First-principles data

harmonic transition-state theory on r2SCAN+rVV10//rev-vdW-DF2 gives the reaction Rh(CH2CHCHCH)* → Rh* + CH2CHCHCH* on Rh(100) (remark: the same calculation in rev-vdW-DF2 missed its lab check on barriers) a log10 of the forward rate constant in s⁻¹ (200 °C) of 9.3, a log10 of the forward rate constant in s⁻¹ (300 °C) of 9.9, a log10 of the forward rate constant in s⁻¹ (400 °C) of 10.2 and a log10 of the backward rate constant in s⁻¹ (300 °C, per site at unit coverages) of 9.8.